Calculated properties

MnFeCo3Ni3 (space group P4mm)
functional: GGA-PBEsol
density of states N(E) averaged over approximately E_F ± 0.2 eV: 1.143 states/eV per atom
spin polarization ratio near the Fermi energy: -9.26 %
largest single-site spin moment (m_max): 2.691 μ_B

rhombohedral Al2 Mo3 Nb3 (space group R32, no. 155), +2% biaxial (0001) strain at constant perpendicular cell length
functional: GGA-PBEsol
density of states N(E) averaged over approximately E_F ± 0.2 eV: 0.961 states/eV per atom
E_strained − E_unstrained: 16.05 meV/atom
average in-plane normal stress (+ tensile, − compressive): 8.209 GPa

cubic gallium monosulfide (GaS) (space group Fm-3m, no. 225)
functional: r²SCAN+D4
density of states N(E) averaged over approximately E_F ± 0.2 eV: 0.397 states/eV per atom
average electron speed at the Fermi level: 8.909 10⁵ m/s
relative total energy (R-3m phase taken as zero): 319.1 meV/atom

hexagonal ordered PdRuGe0.5Si0.5 (space group P-6m2, no. 187)
functional: DFT-LDA
density of states N(E) averaged over approximately E_F ± 0.2 eV: 0.701 states/eV per atom